Computed values

Sr2Cu4GeAs3 [No. 115], neutral N at an interstitial site (N_i), 30-atom cell, from the pure elements / optB88-vdW (remark: doubtful: it includes the strain energy of another functional's geometry) / defect formation energy 0.85 eV